BaInO<sub>6</sub>SrTa [I4/mmm] | revTPSS (remark: doubtful: it includes the strain energy of another functional's geometry) | formation energy referenced to the P4/mmm phases of Ba<sub>2</sub>InTaO<sub>6</sub> and Sr<sub>2</sub>InTaO<sub>6</sub> 2.940 meV per atom